Simulation summary

HSE06 run on β-Ga2O3 (space group C2/m), C on O's site next to Cl on O's site (remark: C_O–Cl_O(+5) may not be converged; the host may rearrange around C_O–Cl_O(+5)) finished: net spin moment at charge +5 = 0 Bohr magnetons
HSE06 run on theta-aluminum oxide, Al monovacancy (V_Al) (remark: v_Al(-3) may not be converged) finished: net spin moment at charge -3 = 0 Bohr magnetons
HSE06 run on silicon-I, Te–Te complex (Te_Si–Te_Si) finished: net spin moment at charge +2 = 0 Bohr magnetons, net spin moment at charge +1 = 1 Bohr magnetons, net spin moment at charge 0 = 0 Bohr magnetons
HSE06 run on quartz (silicon dioxide) (space group P3_221, trigonal), Zr–O complex (Zr_Si–O_i) finished: net spin moment at charge +2 = 2 Bohr magnetons, net spin moment at charge +1 = 1 Bohr magnetons, net spin moment at charge 0 = 0 Bohr magnetons, net spin moment at charge -1 = 1 Bohr magnetons, net spin moment at charge -2 = 0 Bohr magnetons
HSE06 run on baddeleyite (zirconium dioxide), Si–F complex (Si_Zr–F_i) (remark: the host may rearrange around Si_Zr–F_i(0); Si_Zr–F_i can rearrange into a lower defect) finished: net spin moment at charge 0 = 1 Bohr magnetons
HSE06 run on zinc-blende gallium(III) arsenide, Ga–Sn complex (Ga_As–Sn_Ga) (remark: Ga_As–Sn_Ga(+1) can rearrange into a lower defect; another spin is within 0.1 eV) finished: net spin moment at charge +1 = 2 Bohr magnetons
HSE06 run on IGZO (space group P2/m, monoclinic), Al–Sn complex (Al_Ga–Sn_In), an ordered alloy finished: net spin moment at charge +1 = 0 Bohr magnetons
HSE06 run on monoclinic HfO2 (space group P21/c), C on O's site next to S on O's site (remark: C_O–S_O(+6) may not be converged; a level of C_O–S_O may be missing) finished: net spin moment at charge +6 = 0 Bohr magnetons
HSE06 run on HfZrO4 (space group Pc), Si on Hf's site next to W on Hf's site, an ordered alloy finished: net spin moment at charge +3 = 1 Bohr magnetons, net spin moment at charge +2 = 0 Bohr magnetons, net spin moment at charge +1 = 1 Bohr magnetons, net spin moment at charge 0 = 2 Bohr magnetons, net spin moment at charge -1 = 3 Bohr magnetons
HSE06 run on rutile germania, N replacing O (N_O) (remark: N_O(+5) can rearrange into a lower defect; N_O(+5) may not be converged; the host may rearrange around N_O(+5)) finished: net spin moment at charge +5 = 0 Bohr magnetons
HSE06 run on 4H-silicon carbide, H in an interstitial position (H_i) finished: net spin moment at charge +1 = 0 Bohr magnetons, net spin moment at charge -1 = 0 Bohr magnetons
HSE06 run on wurtzite gallium(III) nitride (space group P6_3mc, hexagonal), Al–H complex (Al_Ga–H_i) finished: net spin moment at charge +1 = 0 Bohr magnetons, net spin moment at charge -1 = 0 Bohr magnetons
HSE06 run on wurtzite aluminum nitride, Ca–Zr complex (Ca_Al–Zr_Al) finished: net spin moment at charge +2 = 2 Bohr magnetons, net spin moment at charge +1 = 1 Bohr magnetons, net spin moment at charge 0 = 0 Bohr magnetons, net spin moment at charge -1 = 1 Bohr magnetons
HSE06 run on bixbyite indium(III) oxide (space group Ia-3, cubic), Ge–H complex (Ge_In–H_i) finished: net spin moment at charge +2 = 0 Bohr magnetons
HSE06 run on zinc-blende Si0.5Ge0.5, vacancy–O complex (V_Ge–O_i), an ordered alloy (remark: v_Ge–O_i(-2) can rearrange into a lower defect; the host may rearrange around v_Ge–O_i(-2); v_Ge–O_i can rearrange into a lower defect) finished: net spin moment at charge -2 = 0 Bohr magnetons
HSE06 run on 2H-molybdenum disulphide, N–vacancy complex (N_S–V_Mo) (remark: N_S–v_Mo(-1) can rearrange into a lower defect; N_S–v_Mo can rearrange into a lower defect; another spin is within 0.1 eV) finished: net spin moment at charge -1 = 0 Bohr magnetons
HSE06 run on hafnium orthosilicate (space group I4_1/amd, tetragonal), Al–B complex (Al_Si–B_Si) (remark: Al_Si–B_Si can rearrange into a lower defect) finished: net spin moment at charge 0 = 0 Bohr magnetons, net spin moment at charge -1 = 1 Bohr magnetons, net spin moment at charge -2 = 0 Bohr magnetons
HSE06 run on rhombohedral LAO (space group R-3c, rhombohedral), Ca replacing La (Ca_La) finished: net spin moment at charge +1 = 2 Bohr magnetons, net spin moment at charge 0 = 1 Bohr magnetons, net spin moment at charge -1 = 0 Bohr magnetons